First-principles data

| compound | space group | case | method | remark | result | experimental value |
|---|---|---|---|---|---|---|
| Si7C | Pmm2 | uniaxial strain ∥ [010]: +1.2% | SCAN | - | E_strain 1.668 meV atom⁻¹; uniaxial stress (+ tensile, − compressive) 2.542 GPa | - |
| zinc-blende InSb | F-43m | +3% biaxial strain parallel to (001) | PET-OMAD-S+D3(BJ) (machine-learned potential) | - | average lattice thermal conductivity at 300 K 10.22 W/m-K; basal-plane (⊥ c) lattice thermal conductivity at T = 300 K 10.41 W/m-K; lattice thermal conductivity in the c direction at 300 K 9.821 W/m-K; isotropic average of the lattice thermal conductivity tensor at 300 K in the absence of isotopic disorder 10.27 W/m-K | InSb (F-43m): thermal conductivity 0.16 W/(cm K) (300 K, lattice part, n-type); unstrained InSb (F-43m): thermal conductivity 16 W/(m K) (300 K, lattice part), thermal conductivity 0.17 W/(cm K) (273 K) |
| Cu2CdSnSe3Te | Cm | -1.5% biaxial strain parallel to (010) | GGA-PBEsol | without LO-TO splitting | highest-frequency Γ mode without LO–TO splitting 222 cm^-1 | - |
| AsSbOS2 | P4/nmm | - | rMS-RPBEl | - | N(E) within ~0.2 eV of EF 0.041 states/eV per atom | - |
| Zr3SSe5 | P31m | - | PET-OMAD-S+D3(BJ) (machine-learned potential) | - | formation energy -1.38 eV/atom | - |
| γ-H4NBr | P4/nmm | - | DD-r2SCANH | - | theoretical band-gap energy 7.34 eV | - |
| BaPdGa3 | I4mm | - | r²SCAN | - | phonon-limited in-plane resistivity ρab at 300 K 20.36 μΩ·cm; phonon resistivity ρph parallel to c at T = 300 K 33.35 μΩ·cm; electron-phonon coupling constant λ 0.551; mean free path le of conduction electrons at 300 K 6.517 nm | - |
| InGa4As5 | R3m | - | r²SCAN | - | electron effective mass 0.04 m_0 | - |